| formula | system | method | remark | result |
|---|---|---|---|---|
| bare TiN(100) | reaction TiBr4 → TiBr3* + Br* at a full inhibitor layer of aniline (bound by aniline → C6H6N* + ½ H2; 4.5 per nm²), less one molecule per cell,, 1.78 nm² cell | r2SCAN+rVV10 | not checked against measurements | reaction energy (from the separated reactants to the adsorbed products) -1.07 eV |
| amorphous HfO2 surface with an OH density of 6.7 nm⁻² | reaction [C4H9S]* + HfCp(OMe)3 → OMe* + [C4H9S]Hf(C5H5)(OMe)2 (HfCp(OMe)3 = (cyclopentadienyl)trimethoxohafnium) at a full inhibitor layer of butanethiol (bound by BuSH + OH* → C4H9S* + H2O; 3.3 per nm²), less one molecule per cell,, supercell area of 1.19 nm² | HSE06-D3(BJ)//r2SCAN+rVV10 | not checked against measurements; one patch of a glass that a learned potential made | reaction energy (from the separated reactants to the separated products) 1.48 eV |